formula; case; method; mean bond length of B (inside a domain) [Å]; mean bond length of B (at the wall) [Å]; mean bond length of B (at the moving wall's transition state) [Å]
the 180° domain wall on (31-40) in wurtzite BN; an IDB* with a kink every 3½ cells, whose step moves those kinks, at +2% biaxial strain across the polar axis; r²SCAN+rVV10; 1.583; 1.577; 1.574